DFT results

With revM11, we obtain for Cs₂Cu₂Te₄Zr (space group C222) (-0.75% biaxial strain parallel to (001)) a computed band-gap energy of 6.2 eV.
Calculations on Au₂Ce₂O₂STe (space group Imma) with SOGGA yield an E_f of -1.7 eV atom⁻¹.
With GGA-PBEsol, we obtain for Au2HgSiSeTe3 (space group P1) an E_f of 0.0 eV atom⁻¹.
Calculations on dimercury difluoride (space group Fm-3m) with MN12-L yield a DOS within ~0.2 eV of E_F of 0.432 states/eV per atom and a Fermi-surface average of v_F of 5.810 10⁵ m/s.
With GGA-PBEsol, we obtain for BiS₃ScSe₂Sn₂ (space group Cm) an electron effective mass of 0.23 m0.
Calculations on moganite (SiO2) (space group C2/c) (+0.8% biaxial strain in the (010) plane) with GGA-PBEsol (remark: doubtful) yield a direction-averaged hole mass m_h (harmonic mean) of 2.934 m0.
With GGA-PBEsol, we obtain for HfFe2B2 (space group I4/mmm) (+0.75% biaxial strain in the (001) plane) an average in-plane stress (tensile positive) of 3.866 GPa.
With HSE06+D3(BJ), we obtain for C₂H₆Br₅SeTa (space group Cmc2₁) (+1.6% biaxial strain parallel to (100)) a computed smallest valence-to-conduction band gap at the same k-point of 2.966 eV, a direction-averaged hole mass m_h (harmonic mean) of 2.253 m0, a strain energy E_s of 0.615 meV per atom and an average in-plane stress (tensile positive) of 0.310 GPa.